Simulation summary

compound; symmetry; case; method; remark; result
UAuCu4; F-43m; +2.4% uniaxial strain along [001]; OFR2; not the ground state; "DOS near E_F (about ±0.2 eV) 1.214 states/eV per atom; spin polarization near the Fermi level 54.60 %; maximum atom-resolved spin moment 1.886 Bohr magnetons"
Ta-Nb-Rh compound Ta₃Nb₂Rh; P4/mmm; (001) plane strained biaxially by -1.5%; MACE-MPA-0 (machine-learned potential); -; cell volume per atom 17.3 Å^3/atom